First-principles data

1. V_O+F near the SiO₂/4H-SiC polar-face interfaces, 5.0 Å into the amorphous SiO2 from interface 1, the Si face, (0001), of 4H-SiC against SiO2: DFT-r2SCAN (remark: one site in one model; not checked against measurements) reaction energy of defect passivation against molecular F₂, with the Fermi level half the band gap above the 4H-SiC valence band edge (positive if endothermic, negative if exothermic) -4.47 eV, reaction energy for defect + HF → passivated defect + 1/2 H₂ (negative if exothermic), Fermi level at midgap of 4H-SiC -1.66 eV
2. O vacancy with 2 added F atoms near the amorphous HfO₂/amorphous InGaZnO₄ interface, 2.0 Å into the amorphous InGaZnO4 from interface 2: DFT-r2SCAN (remark: one site in one model; a nearby site is lower; a lower state of another sort isn't counted; a lower structure may be missing; the defect moves or rebonds away from this site; not checked against measurements) ΔE_pass relative to F₂ molecules, EF at mid-gap of a-InGaZnO₄ (negative = exothermic) -5.25 eV, passivation energy, 2 HF in and H₂ out, exothermic < 0, Fermi level at amorphous InGaZnO₄ mid-gap 0.38 eV